Simulation summary

Task: estimate the PBEsol result for ordered Ga0.25Al0.75P0.5As0.5 (Pmm2) (at 4.5 GPa) (remark: without LO-TO splitting).
Answer: highest phonon wavenumber at q = 0 (without LO–TO splitting) 460 cm^-1

Q: What does WC give for ordered Zn0.5Cd0.5Se (P4/mmm) (remark: without LO-TO splitting)?
A: The highest phonon wavenumber at q = 0 (without LO–TO splitting) is 188 cm^-1.

Q: What does PBEsol give for Sc2AgSn (Fm-3m) (remark: without LO-TO splitting)?
A: The highest phonon wavenumber at q = 0 (without LO–TO splitting) is 212 cm^-1.

Q: What does PBEsol give for ordered LiBaP0.5As0.5 (P-6m2) (remark: without LO-TO splitting)?
A: The highest phonon wavenumber at q = 0 (without LO–TO splitting) is 358 cm^-1.

Task: estimate the r2SCAN result for TaFe2In (Fm-3m) (remark: without LO-TO splitting).
Answer: highest phonon wavenumber at q = 0 (without LO–TO splitting) 276 cm^-1

Task: estimate the PBEsol result for La2Ag2Al (Immm) (on the lattice of Ca2Ag2Al) (remark: without LO-TO splitting).
Answer: highest phonon wavenumber at q = 0 (without LO–TO splitting) 287 cm^-1

Task: estimate the LDA result for InGeTe2 (R-3m) (+1% uniaxial strain along [1-100], other dimensions held) (remark: without LO-TO splitting).
Answer: highest phonon wavenumber at q = 0 (without LO–TO splitting) 148 cm^-1

Q: What does PET-OMAD-S+D3(BJ) (machine-learned potential) give for ordered CdS0.6Te0.4 (I-4m2) (-2.25% uniaxial strain along [001]) (remark: without LO-TO splitting)?
A: The highest phonon wavenumber at q = 0 (without LO–TO splitting) is 289 cm^-1.